ωB97X-D3(BJ) gives the gas-phase reaction Ta(NH2)F4 + NH3 → Ta(NH2)2F3 + HF a length of the newly formed Ta–N bond in the first product of 1.97 angstrom, a MBO of the newly formed Ta–N bond in product 1 of 1.19, a Hirshfeld atomic charge of tantalum in product 1 of 0.88 e, a H-F bond length in the second product (bond formed by the reaction) of 0.93 angstrom and a Mayer bond order of the new H-F bond in the second product of 0.97.

ωB97X-D3(BJ) predicts that the transition state of the gas-phase protolysis Ta(N(CH3)2)5 + CH3CH(CH3)OH → Ta(CH3CH(CH3)O)(N(CH3)2)4 + HN(CH3)2 (singlet path) has a breaking Ta–N bond length of 2.23 angstrom, a Mayer bond index of the breaking Ta···N bond of 0.63, a breaking H–O bond length of 1.09 angstrom, a Mayer bond index of the breaking H···O bond of 0.61, an interatomic distance R(Ta-O) of the incipient bond of 2.27 angstrom and a Ta–O Mayer bond order (forming bond) of 0.46.